Simulation summary

r²SCAN+rVV10 predicts that the band of the O-H stretch of hydrogen-bonded OH bonded to Si (one mode per cell) at the reacting site before the step O-MoOCl3* + H → O-MoOCl2* + HCl (earlier: MoOCl4 binds at O-H and loses Cl as HCl) on hydroxylated (101) face of α-cristobalite SiO₂ with 4.9 OH nm⁻² present as single silanols (1.6 nm² surface cell) has an average length of the bonds undergoing the stretching vibration of 0.967 Å, a longitudinal Cartesian force constant between the bonded atoms of 46.2 eV/Å² and a HB length (H...Cl) of 2.28 Å. RPBE predicts that a lone Au ad-atom on Fe(100) has a shortest distance to an Fe atom at the most stable adsorption site of 2.69 Å, a height h at the preferred adsorption site, above the top atom of the clean surface of 1.87 Å, a QTAIM (Bader) charge at the minimum-energy site of -0.59 e and an abs(ms) of the adatom from Hirshfeld partitioning, lowest-energy adsorption site of 0.25 Bohr magnetons. r2SCAN predicts that Hf on Al's site next to Zn on Al's site in wurtzite AlN in P63mc (charge 0) (remark: such values missed their lab check) has a ΔEB(N 1s) w.r.t. perfect bulk (initial-state approx., 1 atom, 1.3 Å from defect center) of 0.09 eV, a ΔEB(N 1s) w.r.t. perfect bulk (initial-state approx., 1 atom, 2.2 Å from defect center) of 0.20 eV, an initial-state N 1s BE shift vs. the perfect crystal (avg. of 2 atoms, 2.5 Å from defect center) of -0.41 eV, an initial-state N 1s BE shift vs. the perfect crystal (avg. of 2 atoms, 3.2 Å from defect center) of 0.34 eV, a ΔEB(N 1s) w.r.t. perfect bulk (initial-state approx., 1 atom, 3.4 Å from defect center) of -0.40 eV and a ΔEB(N 1s) w.r.t. perfect bulk (initial-state approx., 1 atom, 4.4 Å from defect center) of 0.49 eV. r²SCAN+rVV10 on r²SCAN geometries predicts that an extra Be atom in organosilicate glass (SiCOH) with two methyl groups to three Si (Fermi level at mid-gap) (remark: not checked against measurements; the glass is a bond-switching model; no lower charge was tried) has a lowest-energy charge state of 0.00 e.